Calculations on barium lanthanum antimonide (BaLa4Sb2) (P4/mmm, tetragonal) with PBE yield a formation energy from the elements of -0.72 eV atom⁻¹.

Calculations on WO3 (P31m) with r2SCAN yield a formation energy from the elements of -2.30 eV atom⁻¹. In the lab, WO3 (monoclinic, P21/c) shows a formation enthalpy of -842.7 kJ/mol (298 K).

With r2SCAN+rVV10, we obtain for strontium gold antimonide (SrAuSb) (P6_3/mmc, hexagonal) a formation energy from the elements of -1.00 eV atom⁻¹.

With r2SCAN, we obtain for lead cadmium fluoride (PbCdF4) (I4_1/amd, tetragonal) a net magnetic moment μ of 0.00 μ_B/atom.

With r2SCAN, we obtain for BaPd2P2 (P4/mmm) a density ρ of 6.53 g/cm3, an energy relative to competing phases of -6 meV/atom, a cohesive energy per atom of 4.31 eV atom⁻¹ and a D(E_F) of 0.20 per eV per atom.

With PBEsol, we obtain for the GaN(10−10) surface with an additional 1 Ga and 4 H (configuration 507830) an energy relative to the starting structure of -1.48 eV.

Calculations on C in Al34Ga12In2N48 at +2% strain with r2SCAN (Freysoldt) yield a (+1/−1) charge transition level (CTL) depth of 0.597 eV and an effective U of 0.606 eV.

With r2SCAN+rVV10, we obtain for intermetallic Nb3Rh2Hg2 (001) (I4/mmm, tetragonal) an E_vac − E_F of 4.67 eV.

Calculations on Si: the Si(001) surface with 2 B, 1 Si and 3 H added, structure 5ccaff with PBEsol yield an energy relative to the starting structure of -5.38 eV.

Calculations on intermetallic BaAg2 (P6/mmm, hexagonal) with r2SCAN yield a density ρ of 6.55 g/cm3, an energy relative to competing phases of -33 meV/atom, a cohesive energy per atom of 2.88 eV atom⁻¹ and a D(E_F) of 0.35 per eV per atom.

With PBEsol, we obtain for Ru: the Ru(0001) surface with 1 F and 2 Ru added, structure 7e8426 an energy relative to the starting structure of -0.70 eV.

Calculations on the (10-12) surface of Hf3Nb2Ga3 (P63/mcm) with r2SCAN yield an E_vac − E_F of 4.25 eV.

Calculations on Cu8 H1 Sb2 V2 (P4/mmm, tetragonal) with r2SCAN yield a net magnetic moment μ of 0.00 μ_B/atom.

Calculations on I2 O1 Po1 (P2_1/m, monoclinic) with DD-r2SCANH with spin-orbit coupling yield a calculated band gap of 1.66 eV.

With HSE06 with PBEsol spin-orbit and vibrational shifts, we obtain for a crystal of CuScO2 with magnesium doping of 10^20.5 per cm³, thermally annealed at 450 °C following 450 °C growth at anion share 1 and copper share 0.5 under hydrogen at 10^−0.5 bar (remark: hydrogen from H2 or its compound with the anion, whichever gives it the lower chemical potential) an acceptor ionisation energy of 0.256 eV.

Calculations on the As dopant in Al12Ga24N36 with HSE06 level and multiphonon plus radiative capture, with detailed balance yield a T_peak (DLTS) of 396 K.